Calculated properties

r2SCAN+rVV10 run on Ti2Mo2S5Te3 (P3m1) finished: electronic density of states near the Fermi level (within about 0.4 eV) = 0.403 states/eV per atom
DFT (r2SCAN) run on rhombohedral Sr₃MgAl₈ (R3m), thallium at the aluminum position (TlAl) (site 2 of 4), 1 in 32 finished: electronic density of states near the Fermi level (within about 0.4 eV) = 0.504 states/eV per atom
DFT-PBEsol run on hexagonal Zr₅FeSb₃ (P6₃/mcm), nickel at the iron position (NiFe), 1 in 4 finished: electronic density of states near the Fermi level (within about 0.4 eV) = 0.717 states/eV per atom, spin polarization P close to the Fermi level = -1.70 %, total spin magnetic moment of the cell = 1.37 μ_B, largest on-site spin moment = 0.669 μ_B
MS-B86bl run on Heusler FeCo₂Ge finished: electronic density of states near the Fermi level (within about 0.4 eV) = 0.559 states/eV per atom, spin polarization P close to the Fermi level = -43.31 %, largest on-site spin moment = 3.039 μ_B
DFT-PBEsol run on monoclinic FeCoNiB₃ (Cm), neutral vacancy on the nickel sublattice (VNi) (site 1 of 2), 36-atom cell finished: electronic density of states near the Fermi level (within about 0.4 eV) = 0.478 states/eV per atom, spin polarization P close to the Fermi level = -1.37 %, total spin magnetic moment of the cell = 3.562 μ_B, largest on-site spin moment = 0.765 μ_B
hybrid DFT (HSE06) run on WAlO4 (Cmmm), Br substituting for W, 1 in 4 (remark: doubtful: the average over energy may be far from the value at the Fermi level itself, and can even change the other way) finished: electronic density of states near the Fermi level (within about 0.4 eV) = 0.171 states/eV per atom
DFT-PBEsol run on tetragonal FePt₂Ni (P4/mmm) finished: electronic density of states near the Fermi level (within about 0.4 eV) = 0.944 states/eV per atom, spin polarization P close to the Fermi level = -51.60 %, largest on-site spin moment = 3.179 μ_B
DFT-PBEsol run on Ta2Ni3Ge (P63/mmc) finished: electronic density of states near the Fermi level (within about 0.4 eV) = 1.206 states/eV per atom
DFT-PBEsol run on tetragonal SrMg₂PtGe (I4mm), neutral native platinum interstitial (Ptᵢ), 25-atom cell finished: electronic density of states near the Fermi level (within about 0.4 eV) = 0.452 states/eV per atom
rev-vdW-DF2 run on CaSb2 (Fddd) (remark: doubtful) finished: electronic density of states near the Fermi level (within about 0.4 eV) = 0.307 states/eV per atom
DFT (r2SCAN) run on tetragonal Sc₈GeAs₅ (I4̄), neutral vacancy on the arsenic sublattice (VAs) (site 2 of 2), 28-atom cell finished: electronic density of states near the Fermi level (within about 0.4 eV) = 0.942 states/eV per atom
hybrid DFT (HSE06) run on tetragonal V₂CoGa (P4/mmm), neutral cobalt-on-gallium antisite defect (Co_Ga), 32-atom cell finished: electronic density of states near the Fermi level (within about 0.4 eV) = 0.626 states/eV per atom